Simulation summary

* 4H-SiC (P63mc), Cl on C's site next to a vacancy of Si, 4H polytype, charge +2, spin 3/2, on the hexagonal site of Si and the quasi-cubic site of C, about Cs symmetry: DD-PBE0 on HSE06 geometries (remark: such values missed their lab check; a state with opposed spins is lower; the ground state is unsure; not corrected for spin contamination; values under 150 MHz may be the supercell's) zero-field splitting D (spin-spin part only) 1262 MHz, size of the zero-field splitting E (spin-spin part only) 8 MHz